Relaxed structures from a DFT study of Si on Sb's site at the Sb core of the 90° Shockley partial in GaSb (F-43m)

They can include metastable forms and reference structures, such as a clean host or a free molecule. Learned potentials proposed many of the starting structures, and made any amorphous part.

The defect in the dipole's cell (Ga288Sb287Si, charge -1), relaxed in r2SCAN:
576
Lattice="21.2393 -21.3152 0.0118 23.7565 21.3152 -0.032 0 0 17.3492" pbc="T T T"
Sb 22.117 -18.208 0.011
Ga 24.592 -17.309 0.01
Sb 24.489 -14.651 0.007
Sb 16.969 -14.643 0.009
Ga 19.478 -13.753 0.011
Ga 26.956 -13.714 0.001
Sb 11.881 -11.097 0.019
Sb 19.443 -11.09 0.008
Sb 26.926 -11.071 -0.001
Ga 21.953 -10.207 0.005
Sb 21.986 -7.546 0.007
Sb 29.447 -7.546 -0.005
Ga 24.494 -6.655 0.003
Ga 31.939 -6.662 0.018
Ga 9.303 -6.62 0.016
Ga 16.984 -6.646 0
Sb 39.196 -4.093 -0.012
Sb 9.211 -3.955 0.018
Sb 24.615 -3.994 0.002
Sb 32.038 -4.01 0.02
Ga 4.144 -3.103 0.017
Ga 19.658 -3.108 0
Ga 27.127 -3.096 -0.004
Sb 20.013 -0.46 0.001
Ga 1.221 0.447 0.034
Sb 38.344 3.048 0.003
Sb 22.856 3.103 -0.003
Sb 15.517 3.235 -0.002
Ga 25.382 4.008 -0.004
Ga 40.833 4.01 -0.011
Ga 17.995 4.056 0.001
Sb 33.097 6.601 0.023
Sb 18.065 6.689 0.005
Sb 25.501 6.666 -0.003
Ga 28.025 7.546 0.002
Ga 35.626 7.521 -0.007
Ga 20.55 7.566 -0.003
Sb 13.125 10.185 -0.017
Sb 20.573 10.212 0.002
Sb 28.063 10.21 -0.002
Ga 15.607 11.055 0.027
Ga 23.06 11.109 -0.008
Ga 30.581 11.096 0.012
Sb 23.021 13.764 -0.01
Sb 30.555 13.766 -0.005
Ga 18.049 14.585 -0.011
Ga 25.513 14.656 -0.012
Sb 25.406 17.313 -0.019
Ga 20.392 18.181 -0.013
Sb 3.766 -0.448 0.098
Ga 8.598 0.43 0.077
Ga 33.092 3.908 0.068
Sb 15.579 13.689 0.073
Ga 34.506 -3.031 0.219
Ga 14.949 0.675 0.341
Si 35.039 -0.701 0.725
Ga 12.659 0.663 1.338
Sb 37.479 -0.655 1.861
Sb 13.228 -3.859 2.002
Sb 11.878 3.154 2.021
Sb 30.627 -11.096 2.144
Ga 13.174 -6.548 2.093
Ga 15.859 -3.045 2.142
Sb 31.151 -0.501 2.109
Ga 26.287 0.457 2.092
Ga 42.498 0.463 2.14
Ga 7.028 4.055 2.12
Ga 14.287 4.149 2.132
Ga 9.415 7.592 2.095
Ga 24.115 18.193 2.147
Sb 18.382 -18.198 2.175
Ga 20.871 -17.297 2.18
Sb 20.749 -14.644 2.175
Sb 28.189 -14.622 2.152
Ga 15.652 -13.799 2.177
Ga 23.242 -13.757 2.172
Sb 15.65 -11.109 2.17
Sb 23.202 -11.101 2.169
Ga 33.125 -10.281 2.159
Ga 10.623 -10.163 2.192
Ga 18.174 -10.209 2.179
Ga 25.691 -10.202 2.17
Sb 33.113 -7.657 2.164
Sb 25.72 -7.55 2.168
Sb 10.635 -7.465 2.179
Sb 18.213 -7.535 2.186
Ga 20.742 -6.658 2.177
Ga 28.214 -6.669 2.159
Sb 5.454 -3.968 2.195
Sb 20.868 -3.995 2.184
Sb 28.316 -4.016 2.16
Ga 37.976 -3.243 2.166
Ga 23.397 -3.094 2.168
Ga 30.81 -3.149 2.17
Ga 7.961 -3.021 2.23
Sb 16.414 -0.43 2.243
Sb 23.734 -0.444 2.151
Ga 18.907 0.446 2.203
Ga 5.079 0.456 2.249
Sb 4.593 3.1 2.168
Sb 19.149 3.102 2.173
Sb 26.642 3.105 2.151
Ga 36.912 3.85 2.154
Ga 21.646 4 2.169
Ga 29.216 3.962 2.155
Sb 29.298 6.639 2.161
Sb 36.884 6.562 2.15
Sb 21.763 6.656 2.167
Sb 14.351 6.758 2.168
Ga 31.845 7.5 2.205
Ga 16.846 7.565 2.175
Ga 24.262 7.561 2.166
Sb 16.852 10.196 2.19
Sb 24.303 10.22 2.165
Sb 31.869 10.197 2.178
Ga 19.328 11.091 2.171
Ga 26.809 11.115 2.164
Sb 19.286 13.736 2.17
Sb 26.786 13.778 2.16
Ga 21.76 14.637 2.161
Ga 29.294 14.682 2.167
Sb 21.648 17.288 2.151
Sb 23.765 20.851 2.157
Ga 35.579 -6.789 2.273
Sb 34.295 2.955 2.268
Sb 35.537 -4.165 2.358
Sb 7.672 -0.357 2.414
Ga 33.682 0.317 2.428
Sb 12.669 -0.379 3.87
Ga 38.596 0.416 4.129
Ga 12.079 -2.974 4.225
Sb 41.196 -0.463 4.238
Ga 29.904 0.438 4.222
Ga 10.672 4.108 4.22
Sb 10.655 6.737 4.249
Sb 22.124 -18.205 4.348
Ga 24.6 -17.306 4.35
Sb 16.964 -14.66 4.339
Sb 24.48 -14.657 4.342
Ga 19.476 -13.767 4.341
Ga 26.958 -13.766 4.335
Sb 19.446 -11.104 4.34
Sb 26.908 -11.12 4.334
Ga 14.392 -10.161 4.328
Ga 21.955 -10.217 4.338
Ga 29.389 -10.248 4.319
Sb 21.992 -7.557 4.338
Sb 29.385 -7.617 4.329
Sb 14.411 -7.466 4.302
Ga 31.884 -6.839 4.333
Ga 24.495 -6.656 4.334
Sb 31.89 -4.225 4.324
Sb 24.618 -4 4.33
Ga 19.624 -3.085 4.349
Ga 27.125 -3.106 4.323
Sb 27.407 -0.454 4.296
Ga 1.241 0.456 4.326
Sb 15.436 3.101 4.276
Sb 22.872 3.104 4.334
Sb 38.305 3.074 4.301
Sb 8.204 3.228 4.323
Ga 17.922 3.985 4.335
Ga 25.4 4.004 4.322
Ga 40.825 3.991 4.3
Sb 18.034 6.639 4.342
Sb 25.517 6.669 4.327
Ga 20.524 7.533 4.334
Ga 35.628 7.5 4.328
Ga 13.127 7.604 4.335
Ga 28.042 7.558 4.325
Sb 13.117 10.227 4.34
Sb 20.558 10.185 4.334
Sb 28.089 10.233 4.327
Ga 23.044 11.093 4.334
Ga 30.613 11.142 4.336
Sb 23.009 13.748 4.33
Sb 30.62 13.832 4.328
Ga 18.046 14.609 4.344
Ga 25.499 14.641 4.326
Sb 25.382 17.297 4.318
Ga 20.399 18.205 4.312
Sb 11.882 -11.112 4.352
Ga 16.958 -6.608 4.352
Ga 9.388 -6.499 4.357
Sb 39.205 -4.06 4.351
Sb 17.049 -3.935 4.363
Sb 9.412 -3.788 4.359
Ga 4.111 -3.117 4.351
Sb 3.752 -0.458 4.351
Sb 19.994 -0.439 4.423
Ga 15.154 0.429 4.391
Ga 22.546 0.453 4.359
Sb 30.444 3.056 4.35
Ga 33.075 3.863 4.441
Sb 33.098 6.569 4.397
Ga 15.617 11.044 4.366
Sb 15.596 13.671 4.403
Ga 34.303 -3.28 4.541
Ga 8.787 0.66 4.689
Sb 33.82 -0.683 4.996
Ga 11.07 0.651 5.693
Sb 31.183 -0.665 6.247
Sb 37.665 -0.505 6.414
Ga 42.473 0.45 6.408
Sb 11.818 3.14 6.369
Ga 9.427 7.575 6.439
Sb 18.352 -18.208 6.507
Ga 20.85 -17.312 6.514
Sb 20.737 -14.654 6.515
Sb 28.187 -14.613 6.52
Ga 23.233 -13.769 6.513
Ga 15.7 -13.749 6.507
Sb 15.673 -11.076 6.492
Sb 23.19 -11.112 6.511
Sb 30.631 -11.103 6.485
Ga 10.624 -10.172 6.52
Ga 18.195 -10.199 6.506
Ga 25.68 -10.218 6.501
Ga 33.117 -10.247 6.521
Sb 25.701 -7.569 6.506
Sb 33.109 -7.622 6.53
Sb 10.634 -7.474 6.521
Sb 18.232 -7.536 6.502
Ga 20.757 -6.657 6.505
Ga 28.196 -6.706 6.5
Ga 13.169 -6.554 6.492
Sb 28.265 -4.062 6.501
Sb 5.426 -4.004 6.509
Sb 20.885 -3.999 6.501
Sb 13.217 -3.862 6.481
Ga 30.757 -3.263 6.473
Ga 37.958 -3.169 6.508
Ga 23.414 -3.1 6.501
Ga 7.921 -3.049 6.506
Sb 23.766 -0.453 6.513
Ga 26.28 0.473 6.488
Sb 4.593 3.113 6.509
Sb 19.125 3.093 6.507
Sb 26.625 3.118 6.501
Ga 14.303 4.006 6.461
Ga 21.637 3.987 6.498
Ga 29.179 3.997 6.49
Ga 37.036 3.972 6.514
Ga 7.039 4.067 6.519
Sb 21.757 6.648 6.502
Sb 36.948 6.646 6.496
Sb 14.328 6.656 6.483
Sb 29.285 6.663 6.503
Ga 16.814 7.53 6.51
Ga 24.261 7.545 6.496
Ga 31.826 7.53 6.533
Sb 16.839 10.172 6.532
Sb 24.3 10.205 6.499
Sb 31.862 10.216 6.512
Ga 19.322 11.063 6.502
Ga 26.806 11.095 6.496
Sb 19.292 13.708 6.496
Sb 26.774 13.757 6.492
Ga 21.757 14.644 6.495
Ga 29.279 14.652 6.491
Sb 21.649 17.302 6.485
Ga 24.12 18.205 6.486
Sb 23.788 20.867 6.459
Ga 35.596 -6.797 6.584
Ga 15.812 -3.005 6.555
Sb 7.332 -0.434 6.612
Ga 4.85 0.45 6.558
Ga 18.678 0.451 6.582
Sb 34.518 3.043 6.63
Sb 35.562 -4.17 6.656
Sb 16.074 -0.345 6.738
Ga 35.227 0.461 6.922
Sb 11.07 -0.411 8.202
Ga 30.166 0.44 8.541
Ga 38.897 0.433 8.538
Sb 14.446 -7.517 8.638
Ga 11.71 -3.004 8.551
Sb 27.57 -0.457 8.595
Sb 41.38 -0.469 8.624
Sb 30.48 3.086 8.635
Ga 10.685 4.088 8.557
Sb 10.647 6.714 8.607
Ga 13.131 7.559 8.648
Sb 22.113 -18.209 8.685
Ga 24.589 -17.311 8.684
Sb 24.486 -14.654 8.681
Sb 16.971 -14.641 8.683
Ga 19.48 -13.752 8.686
Ga 26.953 -13.719 8.676
Sb 11.882 -11.102 8.693
Sb 19.444 -11.089 8.683
Sb 26.92 -11.077 8.674
Ga 14.405 -10.196 8.666
Ga 21.954 -10.206 8.68
Ga 29.412 -10.207 8.654
Sb 29.429 -7.562 8.67
Sb 21.987 -7.546 8.681
Ga 24.496 -6.655 8.677
Ga 31.921 -6.697 8.693
Ga 9.303 -6.622 8.691
Ga 16.985 -6.646 8.674
Sb 39.202 -4.101 8.655
Sb 9.211 -3.957 8.692
Sb 17.107 -3.985 8.668
Sb 24.619 -3.994 8.677
Sb 31.968 -4.048 8.692
Ga 4.143 -3.103 8.691
Ga 19.66 -3.107 8.674
Ga 27.132 -3.097 8.669
Sb 20.016 -0.46 8.675
Ga 1.216 0.446 8.707
Ga 22.532 0.455 8.656
Sb 8.267 3.108 8.657
Sb 22.858 3.103 8.671
Sb 38.345 3.06 8.675
Sb 15.516 3.235 8.673
Ga 33.083 3.898 8.743
Ga 25.384 4.008 8.669
Ga 40.841 4.013 8.661
Ga 17.995 4.058 8.675
Sb 33.101 6.594 8.696
Sb 18.064 6.691 8.68
Sb 25.502 6.665 8.672
Ga 28.026 7.543 8.674
Ga 35.63 7.515 8.665
Ga 20.549 7.567 8.671
Sb 13.124 10.185 8.658
Sb 20.571 10.213 8.676
Sb 28.064 10.208 8.672
Ga 15.607 11.052 8.703
Ga 23.059 11.109 8.667
Ga 30.583 11.091 8.685
Sb 15.58 13.687 8.748
Sb 23.019 13.765 8.664
Sb 30.556 13.763 8.669
Ga 18.051 14.576 8.66
Ga 25.511 14.657 8.662
Sb 25.404 17.314 8.655
Ga 20.397 18.18 8.658
Sb 3.762 -0.448 8.773
Ga 8.597 0.429 8.752
Ga 34.47 -3.262 8.876
Ga 14.949 0.676 9.015
Sb 34.98 -0.68 9.37
Ga 12.659 0.663 10.012
Sb 37.622 -0.658 10.583
Sb 13.228 -3.86 10.676
Sb 11.878 3.154 10.696
Sb 28.189 -14.622 10.827
Ga 23.242 -13.757 10.847
Sb 15.651 -11.109 10.845
Sb 23.201 -11.101 10.845
Sb 30.627 -11.096 10.819
Ga 33.126 -10.28 10.835
Ga 25.691 -10.203 10.846
Sb 33.115 -7.655 10.843
Sb 25.718 -7.551 10.845
Ga 28.214 -6.671 10.838
Ga 13.174 -6.55 10.768
Sb 28.311 -4.016 10.84
Ga 37.999 -3.273 10.845
Ga 23.399 -3.094 10.842
Ga 15.859 -3.045 10.815
Sb 31.124 -0.5 10.806
Sb 23.735 -0.444 10.824
Ga 26.289 0.457 10.765
Ga 42.496 0.466 10.82
Sb 4.592 3.1 10.842
Sb 19.149 3.103 10.846
Sb 26.642 3.104 10.826
Ga 36.932 3.851 10.843
Ga 21.647 4.001 10.842
Ga 29.215 3.962 10.835
Ga 7.028 4.054 10.794
Ga 14.287 4.149 10.807
Sb 29.299 6.638 10.836
Sb 36.884 6.563 10.83
Sb 21.763 6.657 10.84
Sb 14.351 6.759 10.844
Ga 9.416 7.592 10.77
Ga 24.262 7.561 10.84
Sb 24.303 10.221 10.839
Ga 19.328 11.09 10.846
Ga 26.809 11.114 10.838
Sb 19.287 13.735 10.846
Sb 26.786 13.778 10.834
Ga 21.76 14.637 10.836
Ga 29.294 14.681 10.84
Sb 21.647 17.289 10.827
Ga 24.115 18.194 10.822
Sb 23.763 20.852 10.834
Sb 18.38 -18.196 10.853
Ga 20.871 -17.297 10.856
Sb 20.749 -14.643 10.851
Ga 15.655 -13.799 10.853
Ga 10.624 -10.167 10.867
Ga 18.175 -10.209 10.854
Sb 10.635 -7.467 10.854
Sb 18.213 -7.535 10.861
Ga 20.742 -6.658 10.852
Sb 5.453 -3.969 10.868
Sb 20.87 -3.994 10.858
Ga 30.808 -3.156 10.87
Ga 7.96 -3.021 10.904
Sb 16.414 -0.43 10.916
Ga 18.907 0.447 10.875
Ga 5.076 0.456 10.924
Ga 31.847 7.494 10.882
Ga 16.845 7.567 10.851
Sb 16.851 10.199 10.868
Sb 31.87 10.193 10.853
Ga 35.588 -6.803 10.959
Sb 34.291 3.001 10.973
Sb 35.553 -4.174 11.074
Sb 7.67 -0.357 11.089
Ga 33.574 0.428 11.331
Sb 12.669 -0.379 12.544
Ga 12.079 -2.974 12.899
Sb 41.205 -0.466 12.924
Ga 29.878 0.445 12.918
Ga 38.618 0.438 12.891
Ga 10.672 4.109 12.895
Sb 10.655 6.738 12.924
Sb 22.124 -18.205 13.023
Ga 24.6 -17.306 13.025
Sb 16.966 -14.657 13.017
Sb 24.48 -14.656 13.017
Ga 19.477 -13.765 13.017
Ga 26.958 -13.766 13.01
Sb 11.881 -11.112 13.028
Sb 19.446 -11.103 13.016
Sb 26.909 -11.12 13.01
Ga 14.392 -10.162 13.003
Ga 21.955 -10.217 13.014
Ga 29.39 -10.247 12.995
Sb 21.991 -7.557 13.013
Sb 29.387 -7.615 13.006
Sb 14.411 -7.466 12.977
Ga 31.887 -6.836 13.013
Ga 24.495 -6.657 13.011
Ga 16.958 -6.608 13.027
Ga 9.388 -6.499 13.031
Sb 31.893 -4.221 13.018
Sb 39.211 -4.07 13.042
Sb 24.616 -4.001 13.007
Sb 17.048 -3.935 13.036
Sb 9.412 -3.788 13.032
Ga 4.11 -3.117 13.025
Ga 19.623 -3.085 13.022
Ga 27.123 -3.108 13.006
Sb 3.75 -0.458 13.026
Sb 27.389 -0.454 12.977
Ga 1.238 0.456 13.004
Ga 22.544 0.453 13.032
Sb 15.436 3.101 12.95
Sb 22.871 3.104 13.007
Sb 30.441 3.06 13.034
Sb 38.309 3.087 13
Sb 8.205 3.228 12.997
Ga 17.923 3.985 13.008
Ga 25.399 4.004 12.998
Ga 40.832 3.996 12.983
Sb 18.035 6.639 13.016
Sb 25.517 6.669 13.001
Ga 20.524 7.533 13.008
Ga 35.628 7.5 13.012
Ga 13.127 7.605 13.011
Ga 28.042 7.558 13
Sb 13.118 10.227 13.017
Sb 20.558 10.185 13.009
Sb 28.089 10.233 13.001
Ga 15.617 11.046 13.047
Ga 23.044 11.093 13.008
Ga 30.612 11.142 13.01
Sb 23.008 13.749 13.005
Sb 30.62 13.832 13.001
Ga 18.05 14.601 13.024
Ga 25.498 14.641 13
Sb 25.382 17.297 12.993
Ga 20.401 18.2 12.991
Sb 19.993 -0.439 13.096
Ga 15.155 0.429 13.065
Sb 33.094 6.577 13.085
Sb 15.596 13.673 13.096
Ga 33.074 3.874 13.166
Ga 34.299 -3.264 13.254
Ga 8.787 0.661 13.363
Sb 33.833 -0.671 13.817
Ga 11.071 0.651 14.366
Sb 31.151 -0.672 14.937
Sb 11.818 3.141 15.043
Sb 37.616 -0.511 15.117
Ga 42.473 0.448 15.101
Ga 14.303 4.006 15.136
Ga 9.428 7.578 15.114
Sb 23.788 20.867 15.139
Sb 18.354 -18.209 15.188
Ga 20.851 -17.312 15.19
Sb 20.737 -14.654 15.19
Sb 28.188 -14.612 15.195
Ga 15.695 -13.752 15.185
Ga 23.233 -13.769 15.188
Sb 15.671 -11.078 15.168
Sb 23.191 -11.112 15.186
Sb 30.633 -11.1 15.161
Ga 10.623 -10.169 15.196
Ga 18.193 -10.2 15.182
Ga 25.681 -10.218 15.177
Ga 33.118 -10.242 15.198
Sb 25.701 -7.569 15.182
Sb 33.113 -7.617 15.209
Sb 10.634 -7.472 15.196
Sb 18.23 -7.537 15.177
Ga 20.755 -6.658 15.18
Ga 28.195 -6.706 15.179
Ga 13.169 -6.553 15.167
Sb 28.264 -4.065 15.182
Sb 5.427 -4.003 15.183
Sb 20.881 -4 15.175
Sb 13.217 -3.861 15.156
Ga 30.757 -3.273 15.177
Ga 37.952 -3.163 15.188
Ga 23.409 -3.101 15.177
Ga 7.921 -3.049 15.18
Ga 15.812 -3.005 15.229
Sb 23.757 -0.453 15.189
Ga 4.851 0.451 15.232
Ga 26.266 0.475 15.17
Sb 4.594 3.114 15.183
Sb 19.125 3.092 15.181
Sb 26.621 3.119 15.178
Ga 21.637 3.987 15.172
Ga 29.176 3.999 15.176
Ga 37.017 3.965 15.208
Ga 7.04 4.068 15.194
Sb 21.757 6.648 15.176
Sb 36.943 6.64 15.177
Sb 14.329 6.655 15.158
Sb 29.283 6.665 15.179
Ga 16.815 7.528 15.185
Ga 24.261 7.545 15.171
Ga 31.821 7.541 15.216
Sb 16.84 10.17 15.209
Sb 24.3 10.206 15.173
Sb 31.86 10.223 15.188
Ga 19.323 11.062 15.179
Ga 26.806 11.095 15.17
Sb 19.294 13.707 15.178
Sb 26.774 13.757 15.166
Ga 21.758 14.643 15.171
Ga 29.279 14.652 15.164
Sb 21.65 17.301 15.165
Ga 24.121 18.205 15.162
Ga 35.592 -6.768 15.271
Sb 7.333 -0.433 15.286
Ga 18.678 0.451 15.256
Sb 34.517 2.995 15.334
Sb 35.551 -4.14 15.379
Sb 16.074 -0.345 15.412
Ga 35.189 0.402 15.871
Sb 11.07 -0.411 16.876
Ga 11.71 -3.003 17.226
Ga 30.15 0.439 17.222
Ga 38.87 0.408 17.234
Ga 10.685 4.088 17.231
Ga 14.404 -10.195 17.341
Ga 29.419 -10.194 17.329
Sb 14.445 -7.516 17.313
Sb 17.106 -3.984 17.343
Sb 27.558 -0.455 17.271
Sb 41.363 -0.472 17.305
Ga 22.528 0.455 17.333
Sb 8.268 3.108 17.332
Sb 30.484 3.086 17.311
Sb 10.647 6.715 17.281
Ga 13.131 7.559 17.322
